ωB97X-D3(BJ) run on gaseous Ge(MeCp)2⁺, doublet, rearranged, cation of: bis(methylcyclopentadienyl)germanium finished: closest Ge-C distance = 2.207 angstrom
HSE06 run on F interstitial near the amorphous HfO₂/amorphous InGaZn₄O₇ interface, z = 4.6 Å into a-HfO₂ (z = 0 at interface 1), nearest bonded atoms 2 Hf at q = +1 and 3 Hf at q = -1 (remark: one site in one model; includes a wider rearrangement of the stack; involves a charge at which the stack's own anions bond to each other; its depth differs with its charge; this method missed its lab check; includes rebonding) finished: 1D configuration coordinate offset ΔQ, charge states +1/-1 = 25.0 amu^½ Å